Ca3Bi2 [R-3c] / r²SCAN+rVV10 / mass density 4.64 g/cm³ / energy relative to competing phases 103 meV per atom / atomisation energy per atom 3.30 eV per atom
double perovskite La2MgGeO6 / DFT (PBE) / formation energy per atom -2.81 eV per atom
wolframite-type zinc tungstate / r²SCANh / calculated band gap 4.20 eV
CsRbGeF6 [F-43m] / HSE06 hybrid DFT / atomic volume 19.8 Å³ per atom
BaCa2Cd4Zn2 [Imma] / r2SCAN meta-GGA / magnetization M 0.00 μB/atom
BaCdO2 [Pnma] / r²SCANh / magnetization M 0.00 μB/atom
Zr3Ti2Rh3 [P63/mcm] / r2SCAN meta-GGA (remark: the magnetic order is undecided) / largest atom-resolved magnetic moment 0.37 μB / magnetization 0.09 T / modulus of the electron spin polarization P(EF) 1 % / energy of the lowest non-ferromagnetic order relative to the ferromagnetic state 1 meV per magnetic atom
Sc6Tl2B [P-3m1] / r2SCAN meta-GGA / incompressibility 67 GPa
BaCoN [P63/mmc] / r²SCAN+rVV10 / formation energy per atom -0.55 eV per atom
CuInP2S6 (CIPS) [Cc] / DFT (PBE) / formation energy per atom -0.34 eV per atom
Rb2CrBrCl3 [Aea2] / r²SCAN+U+rVV10 fit to orders, mean field / MFA Curie temperature from a fit to different magnetic orderings 335 K
Mo5As4 [I4/m] / r2SCAN meta-GGA / mass density 8.49 g/cm³ / energy relative to competing phases -80 meV per atom / atomisation energy per atom 4.72 eV per atom / D(EF) 0.41 per eV per atom
AgCN (silver cyanide) [R3m] / HSE06 hybrid DFT / calculated minimum vertical gap between the valence and conduction bands 4.92 eV
Eu2PI [R-3m] / r²SCAN+rVV10 / mass density 6.18 g/cm³ / energy relative to competing phases -66 meV per atom / atomisation energy per atom 4.12 eV per atom / D(EF) 0.41 per eV per atom
YBiCl6 [P-3] / DD-r²SCANH with spin-orbit coupling / DD-r²SCANH Eg(min. direct) − Eg(fundamental) 0.02 eV
NiFeO(AsO4) [P-1] / r²SCAN+U / magnetization M 0.38 μB/atom